First-principles data

Crystal & Space group & Theory & VBM shift per unit temperature at 300 K excluding lattice expansion [meV/K] & Fixed-lattice zero-point renormalisation of the valence band edge [meV] & Phonon-induced shift of the valence band top at T = 300 K in a fixed cell [meV] \\
\hline
rhombohedral MgB9N & R-3m & DFT-r2SCAN & 0.16 & 104 & 129 \\